DFT results

formula; symmetry; case; functional; remark; result
Zn-doped puckered SnSe monolayer, Zn on the Sn sublattice, free-standing; -; -; rev-vdW-DF2; -; equilibrium charge state at midgap 0.00 e
Si₄O₅N₂ (amorphous); -; reaction Si-O + NH3 → Si-NH2 + H-O of one molecule with one Si-O bond, one typical bond, r = 1.61 Å, θ(Si–O–Si) = 149°, nearest neighbors of attacked Si: 3 O and 1 N, of leaving O: 2 Si; transition-state theory on r2SCAN+rVV10; "not checked against measurements; a learned potential made the glass; may be several orders of magnitude too high; no tunnelling or back reaction"; "log10 of the rate constant in s⁻¹ from the pre-reaction complex at 25 °C -27.2; decadic logarithm of the rate in s⁻¹, normalised per bond, with the dissolved molecules in equilibrium with 1 bar of gas at 25 °C -41.2"
reaction H₂NCH₂CH₂NH₂(g) + e⁻ → NH₂CH₂CH₂(g) + NH₂⁻(g); -; parent molecule: ethylenediamine; PBE0-D3(BJ)//ωB97X-D3(BJ); not checked against measurements; reaction threshold energy from thermochemistry at 0 K 3.01 eV
gaseous Rh(MeCp)(CO); -; name: carbonyl(methylcyclopentadienyl)rhodium; ωB97X-D3(BJ); a ground state's spin is unsure; "minimum Rh–C distance between central atom and ligand 1.847 Å; largest Rh–C separation between centre and ligand 2.301 Å; C-Rh-MeCp angle 136 degrees"
In-Ga-Zn oxide (amorphous, 4:2:3 metal atomic ratio); -; "O atom (bonded to 1 In, 1 Ga and 2 Zn; 2.94 Å from the defect) at an O vacancy holding one H (charge +1; as H on metal; the missing O was bonded to 3 In; nearest metals In at 2.0 Å, In at 2.2 Å, In at 2.2 Å, Ga at 3.0 Å and Zn at 3.1 Å)"; r²SCAN; "not checked against measurements; a learned potential made the glass; without the cell's charged background, about 0.2 eV higher per unit of positive charge; with the core hole its sign may differ"; "initial-state O 1s core-level binding energy shift relative to the O average in the defect-free film -0.12 eV; initial-state ΔBE(O 1s) vs. the same atom without the defect 0.18 eV"
cleavage of the ZrCl(OH)–OH bond in gas-phase ZrCl(OH)₂; -; -; B2GP-PLYP-D3(BJ)//ωB97X-D3(BJ); "not checked against measurements; a ground state's spin is unsure"; bond cleavage energy at 0 K 5.73 eV
unimolecular decomposition of ClO₂F(g) to ClOF(g) and O(g); -; -; ωB97M-V//ωB97X-D3(BJ); not checked against measurements; bond cleavage energy at 0 K 3.02 eV
wurtzite ZnO; P63mc; P on O's site; HSE; not checked against measurements; "zero-phonon transition energy for hole capture by the q = -1 defect 1.74 eV; reorganisation energy λ for hole capture by a centre of charge -1 0.59 eV; mean phonon energy ħω for hole capture at q = -1 53 meV; Huang–Rhys factor (lower bound) for hole capture in the -1 charge state 11.1; classical barrier height E_b for nonradiative h⁺ capture at q = -1 0.57 eV; photoluminescence peak energy for radiative recombination of a valence-band hole with the defect in charge state -1 1.15 eV"
CH₂CHCHCH₂/Rh(111) adsorption system; -; -; r2SCAN+rVV10//rev-vdW-DF2; "the same calculation in rev-vdW-DF2 missed its lab check; the slab's lower magnetic state isn't used"; "E_ad (negative = bound) -2.73 eV; reaction energy of formation from gaseous CH₄ and gaseous H₂ 2.62 eV"
SiO2 on Si(110); -; "Si atom (bonded to 4 Si at 2.33 to 2.38 Å; 3.8 Å from the defect's centre; 8.5 Å into the Si from the interface) at a Si vacancy (charge -1; spin moment 1 μB; 6.7 Å into the Si from the interface) in a stack"; PBEsol ΔSCF on HSE06 geometries; "atoms' shifts narrowly missed their lab check; one small model of the interface; the mean of any spin-split line; the frozen core made Si's shifts 12% too large in test molecules"; Si 2p XPS chemical shift from the mean binding energy inside the defect-free silicon -0.40 eV
the gas-phase reaction CH2CCO → CH2C + CO; -; -; PBE0-D3(BJ); not checked against measurements; "reaction enthalpy at 298 K 226.8 kJ mol⁻¹; ΔS at 298 K and 1 bar 147 J/(mol K)"
unsupported (100) thin film of brookite-phase TiO₂ with 6 cation layers; -; Miller indices referred to a 9.2 × 5.4 × 5.1 Å cell, NH substituted for O, 1 per 28 Å² surface cell on each side; r2SCAN+rVV10; not checked against measurements; "mean QTAIM charge of the cations in cation plane 1 from the surface (top and bottom averaged) 2.20 e; mean QTAIM charge of the cations in cation plane 2 from the surface (top and bottom averaged) 2.35 e; mean QTAIM charge of the cations in cation plane 3 from the surface (top and bottom averaged) 2.35 e"
reaction H₂* + F* → HF* + H* on Al-terminated RuAl(100); -; -; harmonic transition-state theory on r2SCAN+rVV10//rev-vdW-DF2; the same calculation in rev-vdW-DF2 missed its lab check on barriers; "base-10 logarithm of the per-site forward rate constant in s⁻¹ at 200 °C and unit coverages -6.9; base-10 logarithm of the per-site forward rate constant in s⁻¹ at 300 °C and unit coverages -3.8; base-10 logarithm of the per-site forward rate constant in s⁻¹ at 400 °C and unit coverages -1.6"
Nb₂O₅ (amorphous); -; reaction Nb-O + H2O → Nb-OH + H-O of one molecule with one Nb-O bond, local geometry of one bond selected for a low transition state: length 3.99 Å, Nb–O–Nb angles involving it 55° and 167°, 6 O nearest neighbours at the attacked Nb, 2 Nb at the leaving O; r2SCAN+rVV10; "this method missed its lab check on reaction energies; a learned potential made the glass; other bonds change too; the search is unsure in glasses with a metal; the molecule splits at another bond first; the attacked bond doesn't fully break; counted from a lower form of the glass"; reaction energy relative to the gas-phase molecule and the pristine glass (negative = exothermic) -1.06 eV
diamond cubic elemental silicon; -; Ga-vacancy complex, spin magnetic moments of 1 and 2 μB in charge states 0 and -1, respectively; HISS + one-dimensional multiphonon theory with HSE06 coupling; "the spin is unsure; such values missed their lab check badly, and real capture can be far faster"; direct NMP electron capture cross section, 300 K, charge state 0 5.3e-17 cm²
N on C's site with added H near the interface of SiO2 on 4H-SiC(11-20); -; depth 2.4 Å in 4H-SiC, interface 1; TASK; "one site in one model; a metastable level in HSE06; the passivant doesn't stay bonded at the defect; its depth differs with its charge; the same calculation in HSE06 missed its lab check"; E_t − E_v (+2/+1), 4H-SiC 0.11 eV
amorphous SiO2; -; reaction Si-O + H2 → Si-H + H-O of one molecule with one Si-O bond, at one 1.62 Å bond picked for a low transition state, with the attacked Si bonded to 4 O, and the leaving O to 2 Si at an angle of 132° to the bond; PBE0-D3(BJ) on r2SCAN+rVV10 geometries; "the same calculation in r2SCAN+rVV10 missed its lab check on reaction energies; a learned potential made the glass"; reaction energy relative to the gas-phase molecule and the pristine glass (negative = exothermic) 0.43 eV
CH₂NH* → CH₂N* + H* step on the Si-terminated RhSi(011) slab (MnP prototype, axes b < a < c); -; -; rev-vdW-DF2; -; "transition-state N–H bond length for the bond being broken 1.44 Å; magnitude of the imaginary vibrational wavenumber at the saddle point, slab kept rigid 1128 1/cm; total net Bader charge of the adsorbed species in the TS geometry -0.50 e; ZPE correction to the forward barrier -0.22 eV"
In-Ga-Zn oxide (amorphous, 5:1:6 metal atomic ratio); -; "O atom (bonded to 1 In and 3 Zn; 3.86 Å from the defect) at an O vacancy holding one H (charge -1; as H on metal; the missing O was bonded to 1 In and 3 Zn; nearest metals Zn at 1.6 Å, Zn at 1.8 Å, In at 2.0 Å, Zn at 2.2 Å and Zn at 3.1 Å)"; HSE06 on r2SCAN geometries; "such values missed their lab check; a learned potential made the glass; it may ionize in a larger cell; metals trap two of the electrons, and in HSE06 such forms are almost never as stable as charge +1"; ¹⁷O quadrupolar coupling constant C_Q 1.65 MHz
the gas-phase dissociative electron attachment e⁻ + CHClI2 → CHI2 + Cl⁻; -; -; CCSD(T)//ωB97X-D3(BJ); not checked against measurements; reaction threshold energy from thermochemistry at 0 K -0.46 eV
NiSi₂ (nickel disilicide); -; loosely packed step along the [112̄] direction on the (111) facet, fluorite structure, unreconstructed, terrace ending in a whole Si-Ni-Si layer, one layer high, from the vicinal (021) surface with terraces 3.8 Å wide, second lowest-energy edge termination in PBEsol at midway chemical potentials, whose least coordinated atom is Ni with 4 neighbours, with 1 fewer Si atom per period than the crystal and its terraces would have, mean over the Si atoms with 9 neighbours within 2.80 Å; GGA-PBEsol; -; "atomic shift from the bulk-truncated position perpendicular to the vicinal plane (positive toward the vacuum) 0.06 Å; mean signed deviation of bond lengths from their bulk values 0.4 %"
freestanding Hf₀.₅Zr₀.₅O₂ membrane with (001) faces and 6 cation layers, derived from the tetragonal P42/nmc polymorph; -; indexing cell: 3.6 × 3.6 × 5.2 Å, cation order: alternating Hf/Zr planes, adsorbates: none; one-shot HSE06 on r2SCAN+rVV10 orbitals and geometries; "not checked against measurements; the k-mesh can miss a band edge"; electron affinity from the bulk CBM, averaged over both surfaces 2.89 eV
hydrogenated silicon nitride glass (SiN:H, H atomic fraction 20%) represented by Si₄₄N₆₂H₂₆; -; reaction Si-H + HF → Si-F + H2 of one molecule with one Si-H bond, at one 1.48 Å bond picked for a low transition state, with the attacked Si bonded to H at 1.48, N at 1.71, N at 1.76 and N at 1.79 Å, and the leaving H to 1 Si, with the molecule beside it, before it reacts; r2SCAN+rVV10; the glass is a bond-switching model; "QTAIM charge of the attacked Si center 2.99 e; AIM charge on the departing hydrogen atom -0.67 e; AIM charge on the fluorine atom from the reactant molecule -0.80 e; AIM charge on the hydrogen atom being transferred 0.70 e"
an O vacancy near the interface of Al2O3 on 4H-SiC(0001); -; 0.8 Å into the amorphous Al2O3 from interface 1, the Si face, (0001), of 4H-SiC against Al2O3, total charge +1, reaction: H in the O vacancy → the vacancy + H on a nearby anion; HSE; "one path at one site in one model; the products have a lower arrangement; not checked against measurements"; "reverse activation energy 0.16 eV; reaction energy (negative = exothermic) 2.41 eV"
Sb adatom on a freestanding 2H-WSe₂ monolayer; -; -; dielectric-dependent range-separated hybrid r2SCAN; such values missed their lab check; "(+1/0) defect level above the top of the valence band 0.45 eV; (+1/0) defect level below the bottom of the conduction band 2.12 eV; vacuum-referenced (+1/0) charge transition level -5.31 eV; (0/-1) defect level above the top of the valence band 2.48 eV; (0/-1) defect level below the bottom of the conduction band 0.10 eV; vacuum-referenced (0/-1) charge transition level -3.29 eV"
aqueous cleavage of the Si-O bond of Si(OH)-O at a corner of the cube Si8O12, whose other corners bear H (a cluster model of SiO2) by H3PO4; -; 3 added explicit waters, c(etchant) = 1 mol/L, along the associative path; LC-ωPBE-D3(BJ)/SMD//B3LYP-D4; this method missed its lab check; "G_rel of the reactant complex (RC) at 25 °C, with the infinitely separated reactants set to zero 10.9 kJ mol⁻¹; free energy of the Si–O bond-forming transition state TS1 relative to the isolated reactants at 25 °C 62.4 kJ mol⁻¹; Gibbs free energy of the intermediate (adduct) relative to the separated reactants at 25 °C 57.4 kJ mol⁻¹; relative Gibbs energy of TS2 at 25 °C (Si-O cleavage and 2 H transfers, separated reactants set to zero) 75.1 kJ mol⁻¹; ΔG(separated reactants → product complex) at 25 °C 27.0 kJ mol⁻¹"
wurtzite GaN doped with 16.7% Lu on the cation sites; -; (0001) film, ε_xx = ε_yy = -3%, single SQS cell (Ga₄₀Lu₈N₄₈); GGA-PBEsol; not checked against measurements; "ε_⊥(0) relative to c at fixed strain 10.10; ε_33^S (static) 11.53"
the reaction CuCl* → Cu* + Cl* on Al-terminated θ-CuAl2(001) precovered with 21.9 Cu per nm²; -; 1.46 nm² cell; r2SCAN+rVV10//rev-vdW-DF2; "the same calculation in rev-vdW-DF2 missed its lab check on clean surfaces' barriers; the layer has a lower arrangement that the search missed; the surface itself rearranges; the layer rearranges into a lower form than its reference; the layer is metastable; no saddle was found on the path; a reactant or product has no intact minimum; the top lies below the separated reactants or products"; maximum energy along the proposed reaction path, relative to the gas-phase reactant -4.08 eV
Hf₀.₅Zr₀.₅O₂ with the monoclinic P21/c structure and dual cation substitution by La (12.5%) and W (6.25%); -; zero pressure, one Hf₁₃Zr₁₃La₄W₂O₆₄ SQS; r2SCAN+rVV10; the monoclinic phase is strongly distorted; "effective coordination number around W 5.7; average bond length of W 1.911 Å; effective coordination number around O 2.9; average bond length of O 2.106 Å"
formation of the Ge(NH₂)₂⁺/Cl⁻ ion pair in electron collisions with free GeCl(NH₂)₂ molecules; -; -; r2SCAN-D4//ωB97X-D3(BJ); not checked against measurements; reaction threshold energy from thermochemistry at 0 K 7.14 eV
Si(nPr)Cl3 adsorbed on amorphous Si3N4 with 4.3 NH2 and 4.3 NH per nm²; -; not dissociated, surface concentration 0.86E14 cm-2; rev-vdW-DF2//r2SCAN+rVV10; "not checked against measurements; one small patch, and a learned potential made the glass; the surface is metastable, as it has a lower form"; energy of adsorption, negative when adsorption is favorable -0.63 eV
In-Ga-Zn oxide (amorphous, 1:4:1 metal atomic ratio); -; O atom (bonded to 1 In and 2 Ga at 1.87 to 2.24 Å), non-defective cell, melt-quench realization 2; LAK on r2SCAN geometries; "such values missed their lab check; a learned potential made the glass"; ¹⁷O quadrupolar coupling constant C_Q 4.39 MHz